Compound & Space group & System & Functional & Result \\
\hline
BeCd3Te4 & P3m1 & - & DFT-HSE06 & calculated minimum direct band gap 1.824 eV \\
trigonal Pb₄Cd₂Se₅Te & P3̄m1 & (0001) in-plane biaxial strain of -0.75% & DFT-PBEsol & calculated minimum direct band gap 0.327 eV \\
cubic MoSnO₄ & P2₁3 & - & DFT-r2SCAN & calculated minimum direct band gap 3.233 eV \\
MgAg2SiSe4 & I-42m & +3% uniaxial strain along [001], other dimensions held & DFT-HSE06 & calculated minimum direct band gap 1.771 eV; energy relative to the unstrained structure 4.605 meV/atom; uniaxial stress (tension positive) 1.902 GPa \\
CaV2PdO8 & P-3 & on the lattice of BaV2PdO8 & HISS & calculated minimum direct band gap 4.167 eV \\
Ga3AlB3N7 & R3m & at 4 GPa & TASK & calculated minimum direct band gap 4.422 eV \\
MgAgAs-type LuNiSb & - & - & DFT-HSE06 & calculated minimum direct band gap 1.586 eV \\
monoclinic In₂GaAlSe₄ & C2 & - & DD-RSH-CAM+SOC & calculated minimum direct band gap 2.297 eV \\